Crystal & Case & Method & Remark & Result \\
\hline
nitrided SiO2 on the polar faces of 4H-SiC & Si atom (bonded to 2 O at 1.65 to 1.66 Å, 1 N at 1.78 Å and 1 Si at 2.43 Å; 1.5 Å from the defect's centre; 2.4 Å into the amorphous SiO2 from the interface at the Si face (0001) of 4H-SiC) at an O vacancy (charge 0; 2.0 Å into the amorphous SiO2 from the interface at the Si face (0001) of 4H-SiC) in a stack & PBEsol ΔSCF on HSE06 geometries & atoms' shifts narrowly missed their lab check; one small model of the interface; the frozen core made Si's shifts 12% too large in test molecules & Si 2p BE shift vs. the same atom without the defect -0.77 eV; initial-state Si 2p binding energy shift relative to the same atom in the defect-free structure -0.25 eV; screening part of the defect-induced Si 2p core-level shift (same atom, with vs. without the defect) -0.52 eV \\
SiO2 on Si(001) (model 3) & Si atom (bonded to 1 H at 1.46 Å and 3 O at 1.63 to 1.65 Å; bonded to the added H; 1.9 Å into the amorphous SiO2 from the interface) at a regular Si-Si bond with added H (charge -1; 0.5 Å into the Si from the interface) in a stack & PBEsol ΔSCF on HSE06 geometries & atoms' shifts narrowly missed their lab check; one small model of the interface; the passivant doesn't stay bonded at the defect; the named bond stays whole, and another breaks; the frozen core made Si's shifts 12% too large in test molecules & Si 2p BE shift vs. the same atom without the defect -0.45 eV; initial-state Si 2p binding energy shift relative to the same atom in the defect-free structure -0.86 eV; screening part of the defect-induced Si 2p core-level shift (same atom, with vs. without the defect) 0.41 eV \\
diamond cubic silicon & F-B pair ($\mathrm{F_{i}}$–$\mathrm{B_{Si}}$), charge 0, atom: Si with 1 F at 1.77 Å, 1 B at 2.01 Å and 2 Si at 2.37 Å, 1.8 Å from the defect & HSE06 ΔSCF on r²SCAN geometries & such values missed their lab check; one k-point can split like atoms by about 0.3 eV; the frozen core may make Si's shifts 10 to 20% too large & Si 2p core-level binding energy shift from the defect-free crystal 1.27 eV \\
HfO2/nitrided SiO2 on Si(001) & mean line of the regular Si atoms inside the amorphous SiO2 on the channel's upper face in a stack & r²SCAN ΔSCF on HSE06 geometries & one small model of the interface; the frozen core made Si's shifts 12% too large in test molecules; includes this model's interface dipole & Si 2p binding energy shift relative to the average inside the Si layer 3.75 eV \\